crystal  system  method  remark  result
bare tetragonal SrTiO3(001), SrO-ended  ordered monolayer of the amine C4H11N (R-NH2 → RNH2*, R = butyl), 3.3 molecules per nm², 1 per cell  optB88-vdW on rev-vdW-DF2 geometries  not checked against measurements  reaction energy per molecule (from the uncoated surface and the gas, negative if favourable) -1.23 eV
bare rutile TiO2(110)  ordered monolayer of the carboxylic acid C12H24O3 (R-COOH → RCOO* + H*, R = 11-hydroxyundecyl, H* on a surface anion), 2.61 × 10¹⁴ molecules/cm², 1 per cell  BEEF-vdW on rev-vdW-DF2 geometries  not checked against measurements; sensitive to the slab's thickness  reaction energy per molecule (from the uncoated surface and the gas, negative if favourable) -1.98 eV
wurtzite ZnO, clean (10-10) surface  ordered monolayer of the thiol C6H6S (R-SH → RS* + H*, R = phenyl, H* on a surface anion), 3.98 × 10¹⁴ molecules/cm², 2 per cell  rev-vdW-DF2  not checked against measurements  reaction energy per molecule (from the uncoated surface and the gas, negative if favourable) -2.13 eV; reaction energy per area (from the uncoated surface and the gas, negative if favourable) -8.5 eV/nm²
bare Ir(111)  ordered monolayer of the carboxylic acid C12H24O3 (R-COOH → RCOO* + ½ H2, R = 11-hydroxyundecyl), 5.24 molecules per nm², 1 per cell  BEEF-vdW on rev-vdW-DF2 geometries  not checked against measurements; a thicker slab probably binds a little more strongly  reaction energy per molecule (from the uncoated surface and the gas, negative if favourable) -0.98 eV